Calculated properties

r2SCAN+rVV10 run on CuSO₃ (C2/m, no. 12) finished: in-plane electron mass = 5.8 m_e, density-of-states mass of conduction electrons = 9.5 m_e, effective conduction band density of states (300 K) = 7.3e+20 cm⁻³, gap to the next-higher conduction band in the same spin channel = 0.01 eV, valence-band hole effective mass = 2.8 m_e, in-plane hole effective mass = 2.0 m_e